Computed values

## zinc-blende boron phosphide [F4̄3m, cubic]
r2SCAN+D3(BJ)-ATM results
low-frequency dielectric constant: 8.8
measured: static permittivity 11 (zincblende, 300 K)

## CdHF [F4̄3m, cubic]
PBEsol results
low-frequency dielectric constant: 20.6

## Ti₂HfGeO₈ [Pmm2, orthorhombic]
PBEsol results
low-frequency dielectric constant: 39.2

## MgZnF4 [Cmmm], +4.5% shear strain between [010] and [001]
PBE results
low-frequency dielectric constant: 6.7